a parallel MoSi2N4 bilayer with the top layer sliding from AbBcBbA BcCaCcB to AbBcBbA CaAbAaC stacking (at 1 GPa vertical pressure, sites listed from the bottom up, capitals for anions) was studied in rev-vdW-DF2 (remark: the same calculation in r2SCAN+rVV10 missed its lab check), where its width of a shear domain wall (Frenkel-Kontorova model) equals 6.41 nm.

a bilayer of SnSSe (Se-Sn-S from the bottom) on SnSSe (S-Sn-Se from the bottom) sliding from AbC AcB to AbC BaC stacking (stacking listed bottom to top, anions in uppercase) was studied in r2SCAN+rVV10 (remark: this method missed its lab check), where its width of a shear domain wall (Frenkel-Kontorova model) equals 3.86 nm.

a bilayer of α-In2Se3-type In2S3 (fourfold side up) on α-In2Se3-type In2S3 (fourfold side down) sliding from AbBcA BaCcB to AbBcA CbAaC stacking (at +4% biaxial strain, sites lettered from the bottom, anions in capitals) was studied in rev-vdW-DF2 (remark: the same calculation in r2SCAN+rVV10 missed its lab check), where its width of a shear domain wall (Frenkel-Kontorova model) equals 2.72 nm.

a bilayer of GaSe-type GaInTe2 (Te-Ga-In-Te from the bottom) on GaSe-type GaInTe2 (Te-In-Ga-Te from the bottom) sliding from AbbA BccB to AbbA CaaC stacking (stacking listed bottom to top, anions in uppercase) was studied in r2SCAN+rVV10 (remark: this method missed its lab check), where its width of a shear domain wall (Frenkel-Kontorova model) equals 3.70 nm.

an antiparallel bilayer of CdI2-type CaCl2 sliding from AbC AcB to AbC BaC stacking (sites lettered from the bottom, anions in capitals) was studied in rev-vdW-DF2 (remark: the same calculation in r2SCAN+rVV10 missed its lab check), where its width of a shear domain wall (Frenkel-Kontorova model) equals 2.93 nm.